DFT results

the reaction AlH(CH3)2* + CuI* → AlH(CH3)2I* + Cu* on Al/Cu-terminated η2-CuAl(001) (axes b < c < a) | rev-vdW-DF2 | copper-iodine distance in the activated complex (bond being broken): 4.05 Å | dTS(Al-I), forming bond: 2.86 Å | ν_imag of the transition state (magnitude, slab frozen): 56 cm-1 | q_ads(TS), net Bader charge: -1.44 e | ZPE correction to Ea,fwd: -0.01 eV